Calculated properties

1. Ga in place of Al at the 180° domain wall on (21-30) in wurtzite AlN, an IDB* with a kink every 2½ cells, whose step moves those kinks, charge 0, one defect per 82 Å² of wall: r²SCAN+rVV10 shortest bond distance around Ga at the energetically preferred domain-wall site 1.94 Å, net atomic charge of Ga from Bader analysis, most stable site at the DW 1.66 e, shortest gallium bond in the energetically preferred domain 1.94 Å, Bader charge of Ga in its preferred domain 1.66 e